{"formula": "the gas-phase insertion SiCl(CH3)3 + SiHCl → CH3Si(CH3)2SiHCl2", "xc": "transition-state theory with Eckart tunneling on ωB97M-V//ωB97X-D3(BJ)", "remark": "this method missed its lab check on rates; may be far slower at low pressure", "log10 rate constant (cm3 molecule-1 s-1, 100 °C, high-P limit)": -17.8, "log10 rate constant (cm3 molecule-1 s-1, 200 °C, high-P limit)": -17.2, "log10 rate constant (cm3 molecule-1 s-1, 300 °C, high-P limit)": -16.7, "log10 rate constant (cm3 molecule-1 s-1, 400 °C, high-P limit)": -16.4}
{"formula": "gas-phase oxidative addition Rh(EtCp) + CH4 → RhH(EtCp)(CH3)", "xc": "transition-state theory with Eckart tunneling on PBE0-D3(BJ)//ωB97X-D3(BJ)", "remark": "the same calculation in ωB97M-V missed its lab check on rates; needs a change of spin, so may be far slower; may be far slower at low pressure; a path in another spin may be far faster", "log10 of the high-pressure-limit rate constant (cm³ molecule⁻¹ s⁻¹) for the singlet pathway at 100 °C": -13.8, "log10 of the high-pressure-limit rate constant (cm³ molecule⁻¹ s⁻¹) for the singlet pathway at 200 °C": -13.7, "log10 of the high-pressure-limit rate constant (cm³ molecule⁻¹ s⁻¹) for the singlet pathway at 300 °C": -13.7, "log10 of the high-pressure-limit rate constant (cm³ molecule⁻¹ s⁻¹) for the singlet pathway at 400 °C": -13.6}
{"formula": "Al(CH3)2Cl + CH3C(O)OH → Al(CH3C(O)O)(CH3)2 + HCl (protonolysis, gas phase)", "xc": "transition-state theory with Eckart tunneling on ωB97M-V//ωB97X-D3(BJ)", "remark": "this method missed its lab check on rates; overstated, as the saddle lies below the reactants", "log10 rate constant (cm3 molecule-1 s-1, 100 °C, high-P limit)": -11.9, "log10 rate constant (cm3 molecule-1 s-1, 200 °C, high-P limit)": -12.5, "log10 rate constant (cm3 molecule-1 s-1, 300 °C, high-P limit)": -12.8, "log10 rate constant (cm3 molecule-1 s-1, 400 °C, high-P limit)": -13.0}
{"formula": "gas-phase abstraction Al(N(CH3)2)3 + H → Al(CH3NCH2)(N(CH3)2)2 + H2", "xc": "transition-state theory with Eckart tunneling on ωB97M-V//ωB97X-D3(BJ)", "log10 rate constant (cm3 molecule-1 s-1, 100 °C, high-P limit)": -11.9, "log10 rate constant (cm3 molecule-1 s-1, 200 °C, high-P limit)": -11.6, "log10 rate constant (cm3 molecule-1 s-1, 300 °C, high-P limit)": -11.3, "log10 rate constant (cm3 molecule-1 s-1, 400 °C, high-P limit)": -11.0}
{"formula": "the gas-phase ligand exchange SiHCl3 + SnCl4 → SiCl4 + SnHCl3", "xc": "transition-state theory with Eckart tunneling on PW6B95-D3(BJ)//ωB97X-D3(BJ)", "remark": "not checked against measurements", "log10 rate constant (cm3 molecule-1 s-1, 100 °C, high-P limit)": -34.5, "log10 rate constant (cm3 molecule-1 s-1, 200 °C, high-P limit)": -30.4, "log10 rate constant (cm3 molecule-1 s-1, 300 °C, high-P limit)": -27.7, "log10 rate constant (cm3 molecule-1 s-1, 400 °C, high-P limit)": -25.8}
{"formula": "gas-phase addition Mo((CH3)3CN)2Cl2 + H2 → MoH((CH3)3CNH)((CH3)3CN)Cl2", "xc": "transition-state theory with Eckart tunneling on PW6B95-D3(BJ)//ωB97X-D3(BJ)", "remark": "not checked against measurements; may be far slower at low pressure", "log10 rate constant (cm3 molecule-1 s-1, 100 °C, high-P limit)": -32.3, "log10 rate constant (cm3 molecule-1 s-1, 200 °C, high-P limit)": -28.2, "log10 rate constant (cm3 molecule-1 s-1, 300 °C, high-P limit)": -25.5, "log10 rate constant (cm3 molecule-1 s-1, 400 °C, high-P limit)": -23.5}
{"formula": "reaction of Ni(acac)2 with SiH2I2 in the gas phase to give Ni(acac)I and SiH2IOC(CH3)(CHC(CH3)(O))", "case": "acac: acetylacetonate", "xc": "transition-state theory with Eckart tunneling on PW6B95-D3(BJ)//ωB97X-D3(BJ)", "remark": "not checked against measurements; a ground state's spin is unsure; overstated, as the saddle lies below the reactants", "log10 rate constant (cm3 molecule-1 s-1, 100 °C, high-P limit)": -17.3, "log10 rate constant (cm3 molecule-1 s-1, 200 °C, high-P limit)": -17.2, "log10 rate constant (cm3 molecule-1 s-1, 300 °C, high-P limit)": -17.2, "log10 rate constant (cm3 molecule-1 s-1, 400 °C, high-P limit)": -17.1}
{"formula": "gas-phase abstraction reaction of Cl atoms with Ta(CH3)3Cl2 to give Ta(CH2)(CH3)2Cl2 and HCl", "xc": "transition-state theory with Eckart tunneling on r2SCAN-D4//ωB97X-D3(BJ)", "remark": "not checked against measurements; overstated, as the saddle lies below the reactants", "log10 rate constant (cm3 molecule-1 s-1, 100 °C, high-P limit)": -9.4, "log10 rate constant (cm3 molecule-1 s-1, 200 °C, high-P limit)": -9.4, "log10 rate constant (cm3 molecule-1 s-1, 300 °C, high-P limit)": -9.3, "log10 rate constant (cm3 molecule-1 s-1, 400 °C, high-P limit)": -9.3}
{"formula": "the gas-phase protolysis Zr(NH2)Cl3 + NH3 → Zr(NH2)2Cl2 + HCl", "xc": "transition-state theory with Eckart tunneling on ωB97M-V//ωB97X-D3(BJ)", "remark": "this method missed its lab check on rates; a lower saddle may exist", "log10 rate constant (cm3 molecule-1 s-1, 100 °C, high-P limit)": -25.1, "log10 rate constant (cm3 molecule-1 s-1, 200 °C, high-P limit)": -22.7, "log10 rate constant (cm3 molecule-1 s-1, 300 °C, high-P limit)": -21.0, "log10 rate constant (cm3 molecule-1 s-1, 400 °C, high-P limit)": -19.9}
{"formula": "gas-phase oxidative addition Rh(EtCp) + HF → RhH(EtCp)F", "xc": "transition-state theory with Eckart tunneling on CCSD(T)//ωB97X-D3(BJ)", "remark": "the same calculation in ωB97M-V missed its lab check on rates; needs a change of spin, so may be far slower; another path, which needs no crossing of spins, may set the rate; may be far slower at low pressure; its basis overbinds saddles with such heavy atoms, so the barrier is probably too low", "log10 of the high-pressure-limit rate constant (cm³ molecule⁻¹ s⁻¹) for the singlet pathway at 100 °C": -13.8, "log10 of the high-pressure-limit rate constant (cm³ molecule⁻¹ s⁻¹) for the singlet pathway at 200 °C": -13.8, "log10 of the high-pressure-limit rate constant (cm³ molecule⁻¹ s⁻¹) for the singlet pathway at 300 °C": -13.7, "log10 of the high-pressure-limit rate constant (cm³ molecule⁻¹ s⁻¹) for the singlet pathway at 400 °C": -13.6}
{"formula": "exchange reaction SiCl(CH2CH3)2(CH3)(g) + Zn(C2H5)2(g) → SiCl(CH2CH3)3(g) + Zn(C2H5)(CH3)(g)", "xc": "transition-state theory with Eckart tunneling on r2SCAN-D4//ωB97X-D3(BJ)", "remark": "not checked against measurements; a lower saddle may exist", "log10 rate constant (cm3 molecule-1 s-1, 100 °C, high-P limit)": -41.6, "log10 rate constant (cm3 molecule-1 s-1, 200 °C, high-P limit)": -36.5, "log10 rate constant (cm3 molecule-1 s-1, 300 °C, high-P limit)": -33.1, "log10 rate constant (cm3 molecule-1 s-1, 400 °C, high-P limit)": -30.7}
{"formula": "the gas-phase abstraction Cu(Me-amd) + O → Cu(CH3NC(CH3)NCH2) + OH", "case": "Me-amd: N,N'-dimethylacetamidinate", "xc": "transition-state theory with Eckart tunneling on ωB97M-V//ωB97X-D3(BJ)", "remark": "not checked against measurements; in ωB97M-V at 300 °C it's limited by collisions, so only an upper bound; overstated, as the saddle lies below the reactants; the pair may be trapped as a complex", "log10 rate constant (cm3 molecule-1 s-1, 100 °C, high-P limit)": -9.2, "log10 rate constant (cm3 molecule-1 s-1, 200 °C, high-P limit)": -9.2, "log10 rate constant (cm3 molecule-1 s-1, 300 °C, high-P limit)": -9.1, "log10 rate constant (cm3 molecule-1 s-1, 400 °C, high-P limit)": -9.1}
{"formula": "gas-phase ligand exchange GeH4 + Al(N(CH3)2)3 → GeH3N(CH3)2 + AlH(N(CH3)2)2", "xc": "transition-state theory with Eckart tunneling on ωB97M-V//ωB97X-D3(BJ)", "remark": "not checked against measurements", "log10 rate constant (cm3 molecule-1 s-1, 100 °C, high-P limit)": -21.7, "log10 rate constant (cm3 molecule-1 s-1, 200 °C, high-P limit)": -20.0, "log10 rate constant (cm3 molecule-1 s-1, 300 °C, high-P limit)": -18.9, "log10 rate constant (cm3 molecule-1 s-1, 400 °C, high-P limit)": -18.0}
{"formula": "gas-phase formation of Ti(OH)2Br2 and HBr from Ti(OH)Br3 and H2O by protonolysis", "xc": "transition-state theory with Eckart tunneling on CCSD(T)//ωB97X-D3(BJ)", "remark": "the same calculation in ωB97M-V missed its lab check on rates; its basis overbinds saddles with such heavy atoms, so the barrier is probably too low", "log10 rate constant (cm3 molecule-1 s-1, 100 °C, high-P limit)": -19.7, "log10 rate constant (cm3 molecule-1 s-1, 200 °C, high-P limit)": -18.4, "log10 rate constant (cm3 molecule-1 s-1, 300 °C, high-P limit)": -17.5, "log10 rate constant (cm3 molecule-1 s-1, 400 °C, high-P limit)": -16.9}
{"formula": "protolysis MoO2F2 + HN(CH3)2 → MoO2(N(CH3)2)F + HF (gas phase)", "xc": "transition-state theory with Eckart tunneling on CCSD(T)//ωB97X-D3(BJ)", "remark": "the same calculation in ωB97M-V missed its lab check on rates; its basis overbinds saddles with such heavy atoms, so the barrier is probably too low", "log10 rate constant (cm3 molecule-1 s-1, 100 °C, high-P limit)": -16.9, "log10 rate constant (cm3 molecule-1 s-1, 200 °C, high-P limit)": -16.4, "log10 rate constant (cm3 molecule-1 s-1, 300 °C, high-P limit)": -16.0, "log10 rate constant (cm3 molecule-1 s-1, 400 °C, high-P limit)": -15.8}
{"formula": "gas-phase abstraction Ru(cymene)(tmm) + F → Ru(cyclo[C(C(CH3)2)CHCHC(CH3)CHCH])(tmm) + HF", "case": "cymene: p-cymene, tmm: trimethylenemethane", "xc": "transition-state theory with Eckart tunneling on r2SCAN-D4//ωB97X-D3(BJ)", "remark": "not checked against measurements; in ωB97M-V at 300 °C it's limited by collisions, so only an upper bound; overstated, as the saddle lies below the reactants", "log10 rate constant (cm3 molecule-1 s-1, 100 °C, high-P limit)": -9.3, "log10 rate constant (cm3 molecule-1 s-1, 200 °C, high-P limit)": -9.2, "log10 rate constant (cm3 molecule-1 s-1, 300 °C, high-P limit)": -9.2, "log10 rate constant (cm3 molecule-1 s-1, 400 °C, high-P limit)": -9.2}
{"formula": "gas-phase formation of Re(OOH)Cl4 and HCl from ReCl5 and H2O2 by protonolysis", "xc": "transition-state theory with Eckart tunneling on r2SCAN-D4//ωB97X-D3(BJ)", "remark": "the same calculation in ωB97M-V missed its lab check on rates; strong spin-orbit coupling is left out", "log10 rate constant (cm3 molecule-1 s-1, 100 °C, high-P limit)": -12.7, "log10 rate constant (cm3 molecule-1 s-1, 200 °C, high-P limit)": -13.0, "log10 rate constant (cm3 molecule-1 s-1, 300 °C, high-P limit)": -13.1, "log10 rate constant (cm3 molecule-1 s-1, 400 °C, high-P limit)": -13.2}
{"formula": "the gas-phase insertion SiBr4 + SiHCl → SiHBrClSiBr3", "xc": "transition-state theory with Eckart tunneling on PBE0-D3(BJ)//ωB97X-D3(BJ)", "remark": "the same calculation in ωB97M-V missed its lab check on rates; may be far slower at low pressure", "log10 rate constant (cm3 molecule-1 s-1, 100 °C, high-P limit)": -12.4, "log10 rate constant (cm3 molecule-1 s-1, 200 °C, high-P limit)": -12.8, "log10 rate constant (cm3 molecule-1 s-1, 300 °C, high-P limit)": -13.0, "log10 rate constant (cm3 molecule-1 s-1, 400 °C, high-P limit)": -13.2}
{"formula": "gas-phase protolysis SiH(N(CH3)2)3 + CH3SH → SiH(N(CH3)2)2(SCH3) + HN(CH3)2", "xc": "transition-state theory with Eckart tunneling on PBE0-D3(BJ)//ωB97X-D3(BJ)", "remark": "the same calculation in ωB97M-V missed its lab check on rates; part of the path wasn't followed, so the barrier may be higher", "log10 rate constant (cm3 molecule-1 s-1, 100 °C, high-P limit)": -24.4, "log10 rate constant (cm3 molecule-1 s-1, 200 °C, high-P limit)": -22.5, "log10 rate constant (cm3 molecule-1 s-1, 300 °C, high-P limit)": -21.2, "log10 rate constant (cm3 molecule-1 s-1, 400 °C, high-P limit)": -20.3}
{"formula": "the gas-phase reaction CH3CH2SH + SiCl(OSiH3)3 → HCl + Si(OSiH3)3(SCH2CH3)", "case": "second reactant: a molecular model of a chloride; surface modeled: silica", "xc": "transition-state theory with Eckart tunneling on r2SCAN-D4//ωB97X-D3(BJ)", "remark": "not checked against measurements", "log10 rate constant (cm3 molecule-1 s-1, 100 °C, high-P limit)": -30.8, "log10 rate constant (cm3 molecule-1 s-1, 200 °C, high-P limit)": -27.8, "log10 rate constant (cm3 molecule-1 s-1, 300 °C, high-P limit)": -25.8, "log10 rate constant (cm3 molecule-1 s-1, 400 °C, high-P limit)": -24.4}
{"formula": "gas-phase abstraction Rh(cod)Cp + F → Rh(cyclo[CH2CH2CHCHCH2CHCHCH])Cp + HF", "case": "cod: 1,5-cyclooctadiene", "xc": "transition-state theory with Eckart tunneling on ωB97M-V//ωB97X-D3(BJ)", "remark": "not checked against measurements; in ωB97M-V at 300 °C it's limited by collisions, so only an upper bound; overstated, as the saddle lies below the reactants", "log10 rate constant (cm3 molecule-1 s-1, 100 °C, high-P limit)": -9.3, "log10 rate constant (cm3 molecule-1 s-1, 200 °C, high-P limit)": -9.2, "log10 rate constant (cm3 molecule-1 s-1, 300 °C, high-P limit)": -9.2, "log10 rate constant (cm3 molecule-1 s-1, 400 °C, high-P limit)": -9.2}
{"formula": "the gas-phase ligand exchange RhCl3 + BBr3 → RhBrCl2 + BBr2Cl", "xc": "transition-state theory with Eckart tunneling on CCSD(T)//ωB97X-D3(BJ)", "remark": "not checked against measurements; in ωB97M-V at 300 °C it's limited by collisions, so only an upper bound; a ground state's spin is unsure; a lower saddle may exist; overstated, as the saddle lies below the reactants; its basis overbinds saddles with such heavy atoms, so the barrier is probably too low", "log10 rate constant (cm3 molecule-1 s-1, 100 °C, high-P limit)": -9.7, "log10 rate constant (cm3 molecule-1 s-1, 200 °C, high-P limit)": -9.6, "log10 rate constant (cm3 molecule-1 s-1, 300 °C, high-P limit)": -9.6, "log10 rate constant (cm3 molecule-1 s-1, 400 °C, high-P limit)": -9.6}
{"formula": "ligand-exchange channel of the gas-phase MoBr4 + SiH3N(CH3)2 reaction leading to Mo(N(CH3)2)Br3 + SiH3Br", "xc": "transition-state theory with Eckart tunneling on ωB97M-V//ωB97X-D3(BJ)", "remark": "not checked against measurements; a lower saddle may exist; overstated, as the saddle lies below the reactants", "log10 rate constant (cm3 molecule-1 s-1, 100 °C, high-P limit)": -16.0, "log10 rate constant (cm3 molecule-1 s-1, 200 °C, high-P limit)": -15.9, "log10 rate constant (cm3 molecule-1 s-1, 300 °C, high-P limit)": -15.7, "log10 rate constant (cm3 molecule-1 s-1, 400 °C, high-P limit)": -15.6}
{"formula": "gas-phase protolysis MoHCp(CO)3 + N2H4 → Mo(NH2NH)Cp(CO)3 + H2", "xc": "transition-state theory with Eckart tunneling on r2SCAN-D4//ωB97X-D3(BJ)", "remark": "the same calculation in ωB97M-V missed its lab check on rates; part of the path wasn't followed, so the barrier may be higher", "log10 rate constant (cm3 molecule-1 s-1, 100 °C, high-P limit)": -44.3, "log10 rate constant (cm3 molecule-1 s-1, 200 °C, high-P limit)": -37.9, "log10 rate constant (cm3 molecule-1 s-1, 300 °C, high-P limit)": -33.7, "log10 rate constant (cm3 molecule-1 s-1, 400 °C, high-P limit)": -30.6}
{"formula": "gas-phase ligand exchange PtH(MeCp)(CH3)2 + BH3 → PtH2(MeCp)(CH3) + BH2CH3", "xc": "transition-state theory with Eckart tunneling on r2SCAN-D4//ωB97X-D3(BJ)", "remark": "not checked against measurements; a lower saddle may exist", "log10 rate constant (cm3 molecule-1 s-1, 100 °C, high-P limit)": -20.9, "log10 rate constant (cm3 molecule-1 s-1, 200 °C, high-P limit)": -19.3, "log10 rate constant (cm3 molecule-1 s-1, 300 °C, high-P limit)": -18.3, "log10 rate constant (cm3 molecule-1 s-1, 400 °C, high-P limit)": -17.5}
{"formula": "the gas-phase oxidative addition RhCl3 + Si2H6 → Rh(SiH3)2Cl3", "xc": "transition-state theory with Eckart tunneling on CCSD(T)//ωB97X-D3(BJ)", "remark": "the same calculation in ωB97M-V missed its lab check on rates; in ωB97M-V at 300 °C it's limited by collisions, so only an upper bound; a ground state's spin is unsure; one step's saddle wasn't found in DFT; needs a change of spin, so may be far slower; overstated, as the saddle lies below the reactants; may be far slower at low pressure; a path in another spin may be far faster; its basis overbinds saddles with such heavy atoms, so the barrier is probably too low", "log₁₀ k∞ at 100 °C (triplet PES, k∞ in cm³ molec⁻¹ s⁻¹)": -9.5, "log₁₀ k∞ at 200 °C (triplet PES, k∞ in cm³ molec⁻¹ s⁻¹)": -9.4, "log₁₀ k∞ at 300 °C (triplet PES, k∞ in cm³ molec⁻¹ s⁻¹)": -9.4, "log₁₀ k∞ at 400 °C (triplet PES, k∞ in cm³ molec⁻¹ s⁻¹)": -9.4}
{"formula": "homogeneous gas reaction in which Ru(CH2CHCH2)2 oxidatively adds CH3CH2I to afford Ru(CH2CHCH2)2(C2H5)I", "xc": "transition-state theory with Eckart tunneling on PBE0-D3(BJ)//ωB97X-D3(BJ)", "remark": "the same calculation in ωB97M-V missed its lab check on rates; part of the path wasn't followed, so the barrier may be higher; overstated, as the saddle lies below the reactants; may be far slower at low pressure; backside and radical paths weren't searched", "log10 rate constant (cm3 molecule-1 s-1, 100 °C, high-P limit)": -10.1, "log10 rate constant (cm3 molecule-1 s-1, 200 °C, high-P limit)": -11.2, "log10 rate constant (cm3 molecule-1 s-1, 300 °C, high-P limit)": -12.0, "log10 rate constant (cm3 molecule-1 s-1, 400 °C, high-P limit)": -12.6}
{"formula": "homogeneous gas reaction in which CuI oxidatively adds N2H4 to afford Cu(NH2)2I", "xc": "transition-state theory with Eckart tunneling on PBE0-D3(BJ)//ωB97X-D3(BJ)", "remark": "the same calculation in ωB97M-V missed its lab check on rates; spin-contaminated; part of the path wasn't followed, so the barrier may be higher; may be far slower at low pressure; the pair may be trapped as a complex", "log10 rate constant (cm3 molecule-1 s-1, 100 °C, high-P limit)": -15.8, "log10 rate constant (cm3 molecule-1 s-1, 200 °C, high-P limit)": -15.3, "log10 rate constant (cm3 molecule-1 s-1, 300 °C, high-P limit)": -15.0, "log10 rate constant (cm3 molecule-1 s-1, 400 °C, high-P limit)": -14.7}
{"formula": "gas-phase oxygen atom transfer reaction IrH(PF3)3 + N2O → IrH(O)(PF3)3 + N2", "xc": "transition-state theory with Eckart tunneling on PW6B95-D3(BJ)//ωB97X-D3(BJ)", "remark": "the same calculation in ωB97M-V missed its lab check on rates; needs a change of spin, so may be far slower; strong spin-orbit coupling is left out; a far lower saddle may exist", "log10 of the high-pressure-limit rate constant (cm³ molecule⁻¹ s⁻¹) for the singlet pathway at 100 °C": -36.7, "log10 of the high-pressure-limit rate constant (cm³ molecule⁻¹ s⁻¹) for the singlet pathway at 200 °C": -31.9, "log10 of the high-pressure-limit rate constant (cm³ molecule⁻¹ s⁻¹) for the singlet pathway at 300 °C": -28.7, "log10 of the high-pressure-limit rate constant (cm³ molecule⁻¹ s⁻¹) for the singlet pathway at 400 °C": -26.4}